Simulation summary

[RPBE on rescaled r²SCAN geometries] cubic molybdenum [Im-3m], unsupported 1.82-nm-thick nanosheet with (111) faces, made, 20 monolayers: density of states at the Fermi level = 0.567 states/(eV atom)
[PBE0-D3(BJ)/SMD//B3LYP-D4 with 12 explicit outer waters] aqueous equilibrium [CeF4(H2O)4]⁻ + F⁻ ⇌ [CeF5(H2O)]²⁻ + 3 H2O (remark: the same calculation in ωB97M-V/SMD missed its lab check; the method's mean absolute error on like measurements is 2.2 log units): log10 K_assoc at T = 25 °C = 0.3
[ωB97M-V//r²SCAN+rVV10] β-Si3N4(0001) bearing 6.0 NH2 groups and 6.0 NH groups per nm², reaction N-SiH2Cl* + NH3 → N-SiH2(NH2)* + HCl (co-reactant's ligand exchange; following N-H* + SiH2Cl2 → N-SiH2Cl* + HCl; the grafted Si is bonded to one NH of the surface), 1.50 nm² supercell (remark: r2SCAN+rVV10 missed its lab check on barriers): activation energy from the adsorbed state = 0.51 eV, saddle-point energy relative to the separated reactants = 0.21 eV, reverse reaction barrier measured from an intermediate = 0.25 eV, overall energy barrier including desorption (largest rise from any state to a later one) = 0.88 eV
[r²SCAN-D4//ωB97X-D3(BJ)] gas-phase dissociative electron attachment e⁻ + TiCpF2 → TiCpF⁻ + F (remark: not checked against measurements; a ground state's spin is unsure): thermodynamic threshold (T = 0 K) = 5.70 eV